First-principles data

With DFT-LDA, we obtain for the (110) surface of Mg2PdBi (space group P4/mmm) (9.3 Å film) an E_vac − EF of 4.25 eV.